DFT results

| Crystal | Symmetry | System | Method | Calculated Eg^dir [eV] |
|---|---|---|---|---|
| triclinic C9H5N | #2 | (010) plane strained biaxially by -1.5% | SCC-DFTB+LJ (tight binding) | 3.721 |